compound & symmetry & case & method & remark & result \\
\hline
IrSi & #62 & Y diffusion by exchange with a vacancy, at an Ir lattice site with a paired Ir vacancy, cell axes ordered b < a < c, rich limits bounded by the pure elements or by spontaneously forming vacancies, no competing compounds included & optB86b-vdW on r²SCAN geometries & the same calculation in r2SCAN missed its lab check; the whole cell distorts, so it may depend on the cell's size; an upper bound; diffusion in real samples may be far faster & Q with thermal equilibrium vacancies (Ir-rich limit) 3.36 eV; Q with thermal equilibrium vacancies (Si-rich limit) 2.06 eV \\
MoSi$_2$ & #139 & Ir diffusion by exchange with a vacancy, at a Mo lattice site with a paired Mo vacancy, rich limits bounded by the pure elements or by spontaneously forming vacancies, no competing compounds included & r²SCAN & this method missed its lab check; may not be converged with the cell's size; an upper bound; diffusion in real samples may be far faster & Q with thermal equilibrium vacancies (Mo-rich limit) 9.90 eV; Q with thermal equilibrium vacancies (Si-rich limit) 8.49 eV \\
W$_2$C & #162 & Fe diffusion by exchange with a vacancy, at a W lattice site with a paired W vacancy, rich limits bounded by the pure elements or by spontaneously forming vacancies, no competing compounds included & PBEsol on r²SCAN geometries & the same calculation in r2SCAN missed its lab check; diffusion in real samples may be far faster & Q with thermal equilibrium vacancies (W-rich limit) 4.36 eV; Q with thermal equilibrium vacancies (C-rich limit) 4.25 eV \\
Nb$_2$N & #162 & Au diffusion by exchange with a vacancy, at a Nb lattice site with a paired Nb vacancy, rich limits bounded by the pure elements or by spontaneously forming vacancies, no competing compounds included & r²SCAN & this method missed its lab check; diffusion in real samples may be far faster & Q with thermal equilibrium vacancies (Nb-rich limit) 5.84 eV; Q with thermal equilibrium vacancies (N-rich limit) 4.26 eV \\
TaN & #187 & Y diffusion by exchange with a vacancy, at a Ta lattice site with a paired Ta vacancy, rich limits bounded by the pure elements or by spontaneously forming vacancies, no competing compounds included & PBEsol on r²SCAN geometries & the same calculation in r2SCAN missed its lab check; diffusion in real samples may be far faster & Q with thermal equilibrium vacancies (Ta-rich limit) 6.70 eV; Q with thermal equilibrium vacancies (N-rich limit) 4.03 eV \\
Nb$_4$N$_3$ & #139 & Zn diffusion by exchange with a vacancy, at a Nb lattice site with a paired Nb vacancy, rich limits bounded by the pure elements or by spontaneously forming vacancies, no competing compounds included & r²SCAN & this method missed its lab check; diffusion in real samples may be far faster & Q with thermal equilibrium vacancies (Nb-rich limit) 5.04 eV; Q with thermal equilibrium vacancies (N-rich limit) 3.41 eV \\
Mo3Al & Pm-3n & Li migration by the vacancy mechanism, on Mo's site, paired with a vacancy of Mo, rich limits set by the pure elements or spontaneous vacancies, ignoring other compounds & r²SCAN & this method missed its lab check; an upper bound; diffusion in real samples may be far faster & Q with thermal equilibrium vacancies (Mo-rich limit) 6.02 eV; Q with thermal equilibrium vacancies (Al-rich limit) 5.67 eV \\
Ti2AlC & P63/mmc & Nb migration by the vacancy mechanism, on Al's site, paired with a vacancy of Al & r²SCAN & this method missed its lab check; an upper bound; diffusion in real samples may be far faster & Q with thermal equilibrium vacancies (relative to bulk Al) 3.70 eV \\
Ti & #194 & Hf diffusion by exchange with a vacancy, on the Ti sublattice, in a pair with one Ti vacancy & PBEsol on r²SCAN geometries & the same calculation in r2SCAN missed its lab check on differences between solutes; a structure wasn't relaxed in its final electronic state & diffusion activation energy at the equilibrium vacancy concentration 2.64 eV; E$_a$ for diffusion at constant c$_v$ 0.43 eV \\
Ta$_2$C & #164 & Pt diffusion by exchange with a vacancy, at a Ta lattice site with a paired Ta vacancy, rich limits bounded by the pure elements or by spontaneously forming vacancies, no competing compounds included & PBEsol on r²SCAN geometries & the same calculation in r2SCAN missed its lab check; diffusion in real samples may be far faster & Q with thermal equilibrium vacancies (Ta-rich limit) 7.47 eV; Q with thermal equilibrium vacancies (C-rich limit) 6.47 eV \\
RuSi & #221 & Re diffusion by exchange with a vacancy, at a Ru lattice site with a paired Ru vacancy, rich limits bounded by the pure elements or by spontaneously forming vacancies, no competing compounds included & r²SCAN & this method missed its lab check; diffusion in real samples may be far faster & Q with thermal equilibrium vacancies (Ru-rich limit) 5.65 eV; Q with thermal equilibrium vacancies (Si-rich limit) 5.38 eV \\
OsAl & #221 & Au diffusion by exchange with a vacancy, at an Al lattice site with a paired Al vacancy, rich limits bounded by the pure elements or by spontaneously forming vacancies, no competing compounds included & r²SCAN & this method missed its lab check; a lower, disordered structure isn't counted; an upper bound; diffusion in real samples may be far faster & Q with thermal equilibrium vacancies (Os-rich limit) 5.81 eV; Q with thermal equilibrium vacancies (Al-rich limit) 6.69 eV \\
TiAl$_3$ & #139 & Ru diffusion by exchange with a vacancy, initial Ru substitution on the Al sublattice with an Al vacancy, most stable pair places Ru on a Ti site, chemical-potential bounds set by the pure elements or zero vacancy formation energy, no other compounds considered & r²SCAN & this method missed its lab check; an upper bound; diffusion in real samples may be far faster & Q with thermal equilibrium vacancies (Ti-rich limit) 2.83 eV; Q with thermal equilibrium vacancies (Al-rich limit) 3.40 eV \\
TiSi$_2$ & #63 & Mn diffusion by exchange with a vacancy, replacing titanium, paired with a titanium vacancy, axes a < c < b, rich limits from the pure elements or spontaneous vacancy formation, competing compounds not considered & r²SCAN & this method missed its lab check; an upper bound; diffusion in real samples may be far faster & Q with thermal equilibrium vacancies (Ti-rich limit) 7.33 eV; Q with thermal equilibrium vacancies (Si-rich limit) 5.92 eV \\
HfB2 & P6/mmm & Pt migration by the vacancy mechanism, on Hf's site, paired with a vacancy of Hf, rich limits set by the pure elements or spontaneous vacancies, ignoring other compounds & optB86b-vdW on r²SCAN geometries & the same calculation in r2SCAN missed its lab check; may not be converged with the cell's size; an upper bound; diffusion in real samples may be far faster & Q with thermal equilibrium vacancies (Hf-rich limit) 9.07 eV; Q with thermal equilibrium vacancies (B-rich limit) 5.94 eV \\
Ni$_2$Al$_3$ & #164 & Cd diffusion by exchange with a vacancy, at an Al lattice site with a paired Al vacancy, rich limits bounded by the pure elements or by spontaneously forming vacancies, no competing compounds included & optB86b-vdW on r²SCAN geometries & the same calculation in r2SCAN missed its lab check; an upper bound; diffusion in real samples may be far faster & Q with thermal equilibrium vacancies (Ni-rich limit) 2.52 eV; Q with thermal equilibrium vacancies (Al-rich limit) 3.55 eV \\